| Formula | Symmetry | Functional | Result |
|---|---|---|---|
| tetragonal Pb₂CdHgSe₄ | I-42m, tetragonal | GGA-PBEsol | calculated direct band gap 0.641 eV |
| trigonal SrCuTeO₆ | P312, trigonal | SevenNet-l3i5 (machine-learned potential) | cell volume per atom 14.0 Å³ per atom |
| orthorhombic HgMg₂Te₃ | Imm2, orthorhombic | GGA-PBEsol | minimum optical phonon frequency ω_min at the Γ point (imaginary modes negative) 30.01 1/cm |
| orthorhombic PNS₂Cl₆ | Immm, orthorhombic | r2SCAN+D3(BJ) | CBM effective mass 0.76 m_0 |